Crystal & System & Functional & Remark & Energy of the transition state relative to the neutral passivated site alone and an electron at the conduction edge of Si [eV] \\
\hline
SiO2 on Si(001) & Si dangling bond (backed by three Si, a model of the Pb1 centre) near the interface, 0.6 Å into the Si from interface 2, total charge -1, reaction: Si-H → bare Si + H in a nearby bond & r2SCAN & one path at one site in one model; more than one step, with one saddle converged; the same calculation in HSE06 missed its lab check & 2.81 \\